Calculated properties

Crystal & Case & Method & Remark & Infrared band strength per cell for out-of-plane polarisation [km/mol] \\
\hline
SiO2(101) (α-cristobalite, 4.9 single silanols/nm²) & band of the rock of CH3 bonded to N (mixed with the antisymmetric N-C stretch of CH3 bonded to N; the 4th highest in wavenumber of 4 such; one mode per cell) at the reacting site after the step O-H* + SiMe2(NMe2)2 → O-SiMe2(NMe2)* + HNMe2, 1.6 nm² cell & rev-vdW-DF2 & not checked against measurements; the product may have lower forms & 1.7 \\
H/Si(110) (H-capped everywhere but the reacting site) & band of the Si-H stretch of SiH bonded to three Si (2 modes per cell) at the reacting site after the step PH3(g) → PH2* + H* (at two bonded surface atoms (bare Ge and bare Ge)), 1.3 nm² cell & rev-vdW-DF2 & not checked against measurements; the product may have lower forms & 17 \\